{"formula": "tetragonal PrFe₂Ge₂", "sg": "I4/mmm, No. 139", "xc": "r2SCAN meta-GGA", "absorption cross section per unit volume of a small sphere in water from 400 to 700 nm [μm²/μm³]": 17, "absorption cross section per unit volume of a small sphere in water from 700 to 1350 nm [μm²/μm³]": 6.1}
{"formula": "monoclinic Pd₆Au₂Zn", "sg": "C2/m, No. 12", "xc": "r2SCAN meta-GGA", "elastic stiffness C44 [GPa]": 71.4, "elastic stiffness C55 [GPa]": 41.2, "elastic stiffness C66 [GPa]": 68.8, "elastic stiffness C15 [GPa]": 20.5, "elastic stiffness C25 [GPa]": 1.3, "elastic stiffness C35 [GPa]": -23.6}